DFT results

Crystal, Symmetry, Case, Method, Remark, "Change in relaxed work of separation per Se atom (bulk-to-surface segregation energy, negative if embrittling) [eV]", "Change in relaxed work of separation ΔW_sep/W_sep,0 relative to the pure crystal [%]", Relaxed W_sep (total for the two surfaces) [J/m2]
Mo1 Si2, I4/mmm, "brittle cleavage along a (001) sheet of Se solutes occupying Si lattice sites, C11b-type structure, Se coverage 2.44 nm⁻² (1 per 4 in-plane primitive cells), neutral supercell, cut across a 1.33 Å interplanar gap, both faces Si-terminated", DFT-r2SCAN, not checked against measurements, -2.93, -23.2, 3.78